Simulation summary

Calculations on F* on clean Pd(111) (coverage of 0.95 × 10¹⁴ cm⁻²) with r2SCAN+rVV10 yield a shortest bond from adsorbate F to surface Pd of 2.22 Å.